Crystal & Symmetry & Case & Functional & Result \\
\hline
Pt4Co3Fe & I4/mmm, No. 139 & - & DFT-r2SCAN & density of states within about 0.4 eV of the Fermi level 0.608 states/eV per atom; spin polarisation near the Fermi level -54.52 %; largest spin moment on one atom 3.409 μB \\
Sn2ZrO6 & P-31m, No. 162 & substitutional scandium impurity at the zirconium site, sublattice concentration 1/6 & r²SCAN+D3(BJ) & calculated widest gap near the Fermi level 3.872 eV; calculated gap between filled and empty levels 0.000 eV \\